DFT results

Formula; Symmetry; Case; Functional; Density of states within about 0.2 eV of the Fermi energy [states/eV per atom]; Degree of spin polarisation around E_F [%]; Maximum local spin moment [μB]
Fe3Ir; R-3m; (0001) surface, 3.4 Å film; PBEsol; 1.187; -30.02; 2.948